Computed values

Calculations on Ir(acac)(CO)2 adsorbed on Ir(111) (acac: acetylacetonate) with rev-vdW-DF2 yield a shortest bond from adsorbate Ir to surface Ir of 2.57 Å, a shortest bond from adsorbate C to surface Ir of 1.96 Å, a longest C-C bond length within the adsorbate of 1.50 Å, a longest Ir-O bond length within the adsorbate of 2.04 Å, a longest C-O bond length within the adsorbate of 1.29 Å and a Ir-C bond length within the adsorbate of 2.06 Å.